Computed values

PBEsol on HSE06 geometries run on α-Al2O3 [R-3c], N on O's site next to interstitial H, charge -1, spin 1/2, about C1 symmetry, nucleus: Al with 6 O at 1.88 to 1.97 Å and 1 H at 1.93 Å, 1.93 Å from the atom with the most spin (remark: this charge is never the stable one) finished: quadrupole coupling eQVzz/h of ²⁷Al = 0.46 MHz, net spin on the atom (in its Voronoi cell) = 0.009 electrons